Formula	Symmetry	System	Theory	Density of states within about 0.4 eV of the Fermi level [states/eV per atom]
Zr2Ta2WC5	C2/m, #12	Si-for-C substitution (next to 3 Ta and 3 Zr), sublattice concentration 1/15	HSE06	0.208